DFT results

Within DFT-HSE06, a S-for-Sb substitution (site 2 of 4) in CdGa4Sb4Se (Cm, #8) (site fraction 1/12) is found to have a theoretical gap between filled and empty levels of 0.000 eV.